Q: What does r2SCAN give for Ti2CrN3 [C2/m]?
A: The E_form is -1.55 eV per atom.

Task: estimate the SevenNet-l3i5 (machine-learned potential) result for AlPdCoSc [F-43m].
Answer: E_form -0.71 eV per atom

Task: estimate the optB88-vdW result for Hf5Ti2C3N4 [R3m] (remark: doubtful: it includes the strain energy of another functional's geometry).
Answer: E_form -1.67 eV per atom

Q: What does MACE-MPA-0 (machine-learned potential) give for Al3Ga2BSb5As [Cm]?
A: The E_form is -0.04 eV per atom.

Q: What does PBEsol give for ZnGeWO6 [P-31c]?
A: The E_form is -1.78 eV per atom.

Task: estimate the SevenNet-l3i5 (machine-learned potential) result for Y4CSn2 [I4/mmm].
Answer: E_form -0.69 eV per atom

Q: What does HSE06 give for YPd2Si2 [I4/mmm] (remark: doubtful: it includes the strain energy of another functional's geometry)?
A: The E_form is -1.08 eV per atom.

Task: estimate the PBEsol result for In3Zr2 [P4/m].
Answer: E_form -0.38 eV per atom

Q: What does SevenNet-l3i5 (machine-learned potential) give for YSc2Ti3Pt3 [Amm2]?
A: The E_form is -0.87 eV per atom.

Task: estimate the PBEsol result for Hf2FeIr2CoGa2 [P-4m2].
Answer: E_form -0.61 eV per atom

Q: What does PBEsol give for ordered Mg0.2Cd0.8O [I4/m]?
A: The E_form is -1.37 eV per atom.

Q: What does r2SCAN+SOC give for YNb2Ru3 [P4/mmm] (remark: doubtful: it includes the strain energy of another functional's geometry)?
A: The E_form is -0.35 eV per atom.

Task: estimate the LDA result for Cd2Mg2S2TeSe [Pm] (remark: doubtful: it includes the strain energy of another functional's geometry).
Answer: E_form -0.88 eV per atom

Q: What does r2SCAN give for Ru2PtCuAl2 [P4/mmm]?
A: The E_form is -0.46 eV per atom.

Q: What does r2SCAN+rVV10 give for Fe2RuCaBa2O9 [P-3m1]?
A: The E_form is -2.23 eV per atom.

Task: estimate the optB86b-vdW result for MgCdSeTe [Cc] (remark: doubtful: it includes the strain energy of another functional's geometry).
Answer: E_form -0.76 eV per atom